DFT results

Within MACE-MPA-0 (machine-learned potential), AgCu2AsSO3 (Cm) is found to have a volume of 14.6 Å³/atom.
Within GGA-PBEsol, Co5Ga4Al (P4/mmm) (+1.5% uniaxial strain along [110], other dimensions held) is found to have an energy relative to the unstrained cell of 2.771 meV/atom and a uniaxial stress, positive in tension of 4.898 GPa.
BiCeO2Te (#11) was studied in GGA-PBEsol, where its mean distance from the Ce site to its 4 nearest neighbours equals 2.278 Å.
Within r²SCAN, Pd2PtTl (#123) ((001)-plane biaxial strain: +0.8%) is found to have a lattice constant a of 4.145 Å, a lattice constant c of 3.902 Å, a density of 15.17 g/cm³, a mean distance to the nearest neighbour of 2.846 Å, a shortest distance from Pd to its first shell of neighbours of 2.846 Å and a longest distance from Pd to its first shell of neighbours of 2.931 Å.
Co8Sn (I4/mmm) (spins ferromagnetic) was studied in r²SCAN, where its density of states within about 0.4 eV of the Fermi level equals 0.745 states/eV per atom, its spin polarisation near the Fermi level equals -59.62 % and its largest spin moment on one atom equals 1.821 μB.
Bi2SbSc6Te3 (#12) ((001)-plane biaxial strain: -4.5%, cell clamped out of plane) was studied in r²SCAN, where its computed band gap equals 0.00 eV.
AgCo2Cu2In (#156) was studied in GGA-PBEsol, where its formation energy equals 0.26 eV/atom.
Sr2HfZrP4 (Cmmm) (P2/m order with 62% unlike pairs) was studied in MACE-MPA-0 (machine-learned potential), where its volume equals 22.9 Å³/atom.